Calculated properties

r²SCAN+U and HSE06 gives trigonal Sr3Mn2NbO9 (P-3m1, #164) an ion-clamped dielectric constant of 7.80, an ε0 − ε∞ of 25.6, a real part of the refractive index of 2.79, a birefringence δ of 0.050, an electronic zero-frequency reflectivity R(0) of 0.223 and an electronic polarizability volume of 29.7 Å³ per formula unit.
HSE06 predicts that monoclinic K2Mo2O5(C2O4)2·2H2O (P21/c, #14) has an ion-clamped dielectric constant of 2.69, a real part of the refractive index of 1.64, a birefringence δ of 0.205, an electronic zero-frequency reflectivity R(0) of 0.059 and an electronic polarizability volume of 29.0 Å³ per formula unit.
HSE06 gives hexagonal Ba2InAlO5 (P63/mmc, #194) an ion-clamped dielectric constant of 3.35, a real part of the refractive index of 1.83, a birefringence δ of 0.004, an electronic zero-frequency reflectivity R(0) of 0.086 and an electronic polarizability volume of 15.4 Å³ per formula unit.
r²SCAN and PBEsol+U gives samsonite (Ag4MnSb2S6) an ion-clamped dielectric constant of 9.99, an ε0 − ε∞ of 7.09, a real part of the refractive index of 3.16, a birefringence δ of 0.053, an electronic zero-frequency reflectivity R(0) of 0.270 and an electronic polarizability volume of 50.5 Å³ per formula unit.
HSE06 gives monoclinic AuCrO4 (P21/m, #11) an ion-clamped dielectric constant of 10.4, a real part of the refractive index of 3.23, a birefringence δ of 2.326, an electronic zero-frequency reflectivity R(0) of 0.278 and an electronic polarizability volume of 15.8 Å³ per formula unit.
r²SCAN+U and HSE06 gives monoclinic Y3VO5(OH)3 (P21/m, #11) an ion-clamped dielectric constant of 3.59, an ε0 − ε∞ of 8.67, a real part of the refractive index of 1.90, a birefringence δ of 0.027, an electronic zero-frequency reflectivity R(0) of 0.096 and an electronic polarizability volume of 18.0 Å³ per formula unit.
r²SCAN+U and HSE06 gives Rb2NaCrF6 (Fm-3m) an ion-clamped dielectric constant of 2.14, an ε0 − ε∞ of 3.46, a real part of the refractive index of 1.46, a birefringence δ of 0.000, an electronic zero-frequency reflectivity R(0) of 0.035 and an electronic polarizability volume of 9.74 Å³ per formula unit.
HSE06 predicts that CaGa2Sb2O7 (R32) has an ion-clamped dielectric constant of 3.42, a real part of the refractive index of 1.85, a birefringence δ of 0.154, an electronic zero-frequency reflectivity R(0) of 0.089 and an electronic polarizability volume of 20.3 Å³ per formula unit.
r2SCAN predicts that monoclinic Rb2S2O3·H2O (C2/m, #12) (remark: has imaginary modes) has an ion-clamped dielectric constant of 2.60, a real part of the refractive index of 1.61, a birefringence δ of 0.086, an electronic zero-frequency reflectivity R(0) of 0.055, an electronic polarizability volume of 13.7 Å³ per formula unit and a largest ωLO among the polar modes of 3780 cm-1.
r²SCAN+U and HSE06 gives Na4FeO4 (P-1) an ion-clamped dielectric constant of 3.06, an ε0 − ε∞ of 4.85, a real part of the refractive index of 1.75, a birefringence δ of 0.162, an electronic zero-frequency reflectivity R(0) of 0.074 and an electronic polarizability volume of 11.5 Å³ per formula unit.
HSE06 gives xenotime thulium phosphate an ion-clamped dielectric constant of 3.03, a real part of the refractive index of 1.74, a birefringence δ of 0.091, an electronic zero-frequency reflectivity R(0) of 0.073 and an electronic polarizability volume of 6.62 Å³ per formula unit. In the lab, it shows a refractive index of 1.678 (at 589 nm, in the basal plane).
HSE06 gives monoclinic Na2Fe(SO4)F3 (P21/m, #11) an ion-clamped dielectric constant of 2.40, a real part of the refractive index of 1.55, a birefringence δ of 0.080, an electronic zero-frequency reflectivity R(0) of 0.047 and an electronic polarizability volume of 10.3 Å³ per formula unit.